Compound	Space group	Case	Functional	Remark	Calculated band gap [eV]	expt.
CaAg2SnTe4	I-42m	-	r2SCAN0	-	2.16	-
FeAlGa	Fdd2	-	B3PW91	-	1.15	-
KLi₂SbSe₃S	Cm	-	r2SCAN meta-GGA	-	1.81	-
WSTe	R3m	-1% biaxial strain in the (0001) plane	HSE06+D3(BJ)	-	1.11	-
ordered Mg₀.₅Zn₀.₅S	P3m1	-	HSE06 hybrid DFT	-	3.55	-
Sn₂S₃	C2/m	-	HSE06 hybrid DFT	-	0.00	Sn2S3 (Pnma): band gap 1.1 eV (single crystal, 300 K, indirect, XPS and IPES)
Ti₂Sn₃S₄Se₆	P3m1	-	rVV10	doubtful: the gap is so narrow that the bands may be crossed or inverted	0.02	-
Mg₂SiGeO₆	C2/m	-	HSE06 hybrid DFT	-	5.64	-
AgAl2AsTe2	I-4m2	-	PBEsol+D3(BJ)	-	0.74	-
Ag₂ZnSnSTe₃	Cm	-	HSE06 hybrid DFT	-	0.42	-
NiCo₃	Pm3̄m	-	PBEsol+DMFT	-	0.00	-
Fe₄GaZn	P1̄	-	HSEsol	-	0.00	-
CuSn₄	Ccce	-1% uniaxial strain along [010]	HISS	-	0.00	-
Fr₂BaSrF₆	Fm3̄m	-	HSE06 hybrid DFT	-	7.41	-
TiPt₂In	Fm3̄m	on the lattice of TiNi2In	HSE06 hybrid DFT	-	0.00	-
antifluorite Mg₂Ge	-	-	LDA (VWN)	doubtful: the gap is so narrow that the bands may be crossed or inverted	0.13	band gap 0.57 eV (CaF2 type, indirect, optical)
NiAs-type MgSe	P6₃/mmc	-	HSE06 hybrid DFT	-	3.35	MgSe (zinc blende, F-43m): band gap 4.05 eV (300 K)
La2FeAlO6	I4/m	-1.5% biaxial strain in the (001) plane	HISS	not the ground state	4.63	-
MgGeP2O8	C2/m	-	HSE06 hybrid DFT	-	5.51	-
NaBHfO₄	I4̄	on the lattice of NaBTiO4	HSE06 hybrid DFT	-	6.20	-
RuMo₅Al₂	P4̄m2	-	DFT (PBEsol)	-	0.00	-
Bi₂O₂Se	I4/mmm	+3% biaxial strain in the (100) plane	r2SCAN meta-GGA	-	0.54	-
Mg4ZnSe5	R3m	at 6 GPa	HSE06 hybrid DFT	-	3.39	-
Mg₅ZnO₆	P4/mmm	-	revTPSS	-	2.89	-
TlHfS2Cl	P21/m	-	HSE06 hybrid DFT	-	2.25	-
AlHfBi	P4/nmm	on the lattice of MgHfBi	vdW-DF2	-	0.00	-
LaSnO	P4/nmm	-	rev-vdW-DF2	-	0.00	-
Cs3NaMoWO8	P3m1	+1% biaxial strain in the (0001) plane, other dimensions held	DFT (PBEsol)	-	4.66	-
LaPdGa	P6̄m2	-	HSE06 hybrid DFT	-	0.00	-
ordered Mg₀.₅Cd₀.₅O	R3m	+2.4% biaxial strain in the (0001) plane	DFT-LDA	-	0.72	-
Al₅P₂AsBi₂	I4̄m2	-	evGW0@r2SCAN	-	1.07	-
K2NiF4-type Rb2MgF4	I4/mmm	-	DD-PBE0	doubtful: the differences between the cells may be largely numerical noise or rounding	11.96	-